crystal & symmetry & functional & result \\
\hline
triclinic thallium lead gold bromide (Tl2PbAuBr6) & P-1 & r2SCAN+rVV10 & nearest neighbours (Au–Br) 2.52 Å; nearest neighbours (Pb–Br) 2.94 Å; nearest neighbours (Tl–Br) 3.20 Å \\
monoclinic ordered Ba0.3Ca0.7 & C2/m & DFT-r2SCAN & nearest neighbours (Ca–Ca) 3.89 Å; nearest neighbours (Ba–Ca) 3.96 Å \\
tetragonal Rh5Mn2SiB2 & P4/mbm & DFT-r2SCAN & nearest neighbours (Rh–B) 2.15 Å; nearest neighbours (Rh–Si) 2.49 Å; nearest neighbours (Mn–B) 2.59 Å \\
monoclinic Ca3Cu3Ag intermetallic & C2/m & DFT-r2SCAN & nearest neighbours (Cu–Cu) 2.41 Å; nearest neighbours (Cu–Ag) 2.60 Å; nearest neighbours (Ca–Cu) 3.00 Å \\
monoclinic cesium nickel oxide (CsNiO2) & C2/m & r2SCAN+U & nearest neighbours (Ni–O) 1.78 Å; nearest neighbours (Cs–O) 2.97 Å \\
monoclinic Gd5As2O10I & C2/m & DFT-r2SCAN & nearest neighbours (As–O) 1.74 Å; nearest neighbours (Gd–O) 2.24 Å; nearest neighbours (O–I) 3.19 Å \\
tetragonal yttrium indium selenide (Y5InSe4) & I4/m & r2SCAN+rVV10 & nearest neighbours (Y–Se) 2.89 Å; nearest neighbours (Y–In) 2.92 Å \\
monoclinic potassium lead neptunium selenide (K2PbNpSe4) & P2/m & r2SCAN+rVV10 & nearest neighbours (Np–Se) 2.80 Å; nearest neighbours (Pb–Se) 3.05 Å; nearest neighbours (K–Se) 3.21 Å \\
Co6Ni3Ir & P21/m & DFT-r2SCAN & nearest neighbours (Co–Ni) 2.44 Å; nearest neighbours (Ni–Ni) 2.44 Å; nearest neighbours (Co–Co) 2.46 Å; nearest neighbours (Ni–Ir) 2.52 Å \\
La6AlBi & P4/mmm & DFT-r2SCAN & nearest neighbours (La–Al) 3.51 Å; nearest neighbours (La–La) 3.51 Å; nearest neighbours (La–Bi) 3.54 Å \\
tetragonal Pd2NiSn intermetallic & P4/mmm & DFT-r2SCAN & nearest neighbours (Pd–Ni) 2.76 Å; nearest neighbours (Pd–Sn) 2.76 Å \\
LaIr3AuB & P6/mmm & DFT-r2SCAN & nearest neighbours (Ir–B) 2.17 Å; nearest neighbours (Ir–Au) 2.78 Å; nearest neighbours (La–Ir) 3.13 Å; nearest neighbours (La–Au) 3.18 Å \\